formula & case & method & shortest adsorbate–surface Zr–Pt distance [Å] & shortest adsorbate–surface Cl–Pt distance [Å] & largest Zr-Cl bond length change, adsorbed minus free molecule [Å] \\
\hline
ZrCl4 on the bare platinum (111) surface & intact molecule, surface coverage 0.94 nm^-2 & r²SCAN+rVV10 & 2.51 & 2.42 & 0.220 \\